Simulation summary

Within HSE06 ΔSCF on r²SCAN geometries, Rh replacing Ge in rutile GeO2 (P42/mnm) (charge -1, atom: Ge with 6 O at 1.84 to 1.92 Å, 2.9 Å from the defect) (remark: such values missed their lab check) is found to have a ΔBE(Ge 2p) vs. defect-free bulk of -0.59 eV.